DFT results

CH3NC(CH3)NCH2/RuAl(110) with mixed Al/Ru termination was studied in rev-vdW-DF2, where its d(C–C) in the adsorbate equals 1.50 Å.

CH3CH(CH3)OH adsorbed on Rh(111) precovered with 2.5 Me-amd per nm² (1.57 nm² cell, Me-amd: N,N'-dimethylacetamidinate) was studied in rev-vdW-DF2, where its d(C–C) in the adsorbate equals 1.52 Å and its r(C–O) within the adsorbate equals 1.44 Å.